DFT results

- LiBaB9O15 in R-3c: PBE0 ΔEf -2.65 eV per atom